{"compound": "amorphous In-Ga-Zn-O (In:Ga:Zn = 3:1:1)", "system": "In atom (neighbours O at 2.08, 2.08, 2.11, 2.28, 2.37 and 2.60 Å; nearest metal Zn at 3.09 Å; 4.84 Å from the defect) at an O vacancy (charge +1; the missing O was bonded to 2 In and 1 Ga; nearest metals Ga at 1.8 Å, In at 2.0 Å, In at 2.9 Å, In at 3.3 Å and Zn at 3.3 Å)", "method": "HSE06 on r2SCAN geometries", "remark": "not checked against measurements; a learned potential made the glass; this method's Ga and In couplings were 30 to 70% too small in two measured radicals; the isotropic part lacks core polarization; this form is never the stable one in HSE06", "isotropic hyperfine interaction with the indium-115 nucleus [MHz]": 124, "A_min(¹¹⁵In) (hyperfine principal value of smallest magnitude) [MHz]": 123, "principal value of A(¹¹⁵In) with the second-largest magnitude [MHz]": 123, "principal ¹¹⁵In hyperfine coupling constant of greatest magnitude [MHz]": 127}
{"compound": "low-density non-crystalline InGaZnO4 (mass density 4.75 g/cm³)", "system": "In atom (neighbours O at 2.01, 2.02, 2.16 and 2.63 Å; nearest metal Ga at 2.81 Å; 2.08 Å from the defect) at an O vacancy (charge +1; the missing O was bonded to 2 In and 1 Ga; nearest metals Ga at 1.8 Å, In at 2.1 Å, Zn at 3.3 Å, In at 3.5 Å and In at 3.7 Å)", "method": "LAK on r2SCAN geometries", "remark": "not checked against measurements; a learned potential made the glass; the isotropic part lacks core polarization; this form is never the stable one in HSE06", "isotropic hyperfine interaction with the indium-115 nucleus [MHz]": 1250, "A_min(¹¹⁵In) (hyperfine principal value of smallest magnitude) [MHz]": 1178, "principal value of A(¹¹⁵In) with the second-largest magnitude [MHz]": 1182, "principal ¹¹⁵In hyperfine coupling constant of greatest magnitude [MHz]": 1391}